clean α-Al2O3(0001) surface, surface Al atom (bonded to 3 O, and to O of the adsorbate; 0.3 Å above the adsorbate-free surface's top heavy atom) beside intact adsorbed EtCOOH, coverage 0.73 per nm²
functional: PBEsol ΔSCF on r²SCAN+rVV10 geometries
remark: at best metastable, as a reacted form is lower
aluminum 2p3/2 core-electron binding energy shift (ΔCEBE) from the same level in the substrate: -0.01 eV